Calculated properties

Experiment gives GaAs (zinc-blende, F-43m) a surface energy of 0.86 J/m² ((110) face). The (10-10) surface of wurtzite GaAs (6.9 Å thick film) was studied in PET-OMat-S+D3(BJ) (machine-learned potential), where its surface energy equals 0.71 J/m2.